Computed values

LDA run on TaW₃S₇Te in P1, Cl atom occupying a S lattice site (site 3 of 7), 1 out of 14 finished: density of states N(E) averaged over approximately EF ± 0.4 eV = 0.207 states/eV per atom
LDA run on Sn₃Si₇ in Imm2 finished: density of states N(E) averaged over approximately EF ± 0.4 eV = 0.109 states/eV per atom
HSE06 run on SrAu₂AgZn₂ in P3̄m1, neutral Sr-site vacancy, 36-atom supercell (remark: doubtful) finished: density of states N(E) averaged over approximately EF ± 0.4 eV = 0.331 states/eV per atom
r2SCAN run on MgAgCu in P4/nmm, Zn atom occupying a Cu lattice site, 1 out of 8 finished: density of states N(E) averaged over approximately EF ± 0.4 eV = 0.261 states/eV per atom
rev-vdW-DF2 run on Sb₂AsS₂ in C2/m, Rh atom occupying a Sb lattice site (3-fold site), 1 out of 12 finished: density of states N(E) averaged over approximately EF ± 0.4 eV = 0.076 states/eV per atom
HSE06 run on Sr₂MgCu₃As₄ in P4̄m2, P atom occupying an As lattice site (site 2 of 3), 1 out of 16 finished: density of states N(E) averaged over approximately EF ± 0.4 eV = 0.100 states/eV per atom
GAM run on Ti₃Fe₄P₄ in Immm, Mo atom occupying a Ti lattice site (6-fold site), 1 out of 9 finished: density of states N(E) averaged over approximately EF ± 0.4 eV = 0.749 states/eV per atom
r2SCAN run on Zr₂RuPd in P4/mmm, Co atom occupying a Ru lattice site, 1 out of 8 finished: density of states N(E) averaged over approximately EF ± 0.4 eV = 0.797 states/eV per atom, spin polarization ratio near the Fermi energy = 1.22 %, net spin magnetisation per cell = 1.455 μ_B, largest on-site spin moment = 1.692 μ_B
HISS run on SrFe₂PAs in I4mm finished: density of states N(E) averaged over approximately EF ± 0.4 eV = 0.262 states/eV per atom
r2SCAN run on Ca₃ScCu₃Au in I4/mmm finished: density of states N(E) averaged over approximately EF ± 0.4 eV = 0.657 states/eV per atom, excess enthalpy over a mechanical mixture of P4/mmm Ca₃ScAu₄ and P4/mmm Ca₃ScCu₄ = 7.713 meV per atom
r2SCAN run on SnMoS₂Se₂ in P1, Sb atom occupying a S lattice site (site 1 of 4), 1 out of 12 finished: density of states N(E) averaged over approximately EF ± 0.4 eV = 0.304 states/eV per atom
LDA run on WMo10 in C2/m finished: density of states N(E) averaged over approximately EF ± 0.4 eV = 0.657 states/eV per atom
vdW-DF3-opt1 run on V₅Al₄ in I4/mmm, Ti atom occupying a vanadium lattice site (next to 6 Al and 6 V), 1 out of 15 finished: density of states N(E) averaged over approximately EF ± 0.4 eV = 0.736 states/eV per atom
r2SCAN+SOC run on Ta₂W₃TiC₆ in P4mm finished: density of states N(E) averaged over approximately EF ± 0.4 eV = 0.386 states/eV per atom
r2SCAN+SOC run on WPd₁₂Sn₃ in P4/mmm, Pt atom occupying a Pd lattice site (site 3 of 5), 8.33% Pt doping finished: density of states N(E) averaged over approximately EF ± 0.4 eV = 0.479 states/eV per atom
HSE06 run on Sc5Hf3N8 in R-3m, P substituting for N (next to 3 Hf and 3 Sc), 1 in 16 finished: density of states N(E) averaged over approximately EF ± 0.4 eV = 0.165 states/eV per atom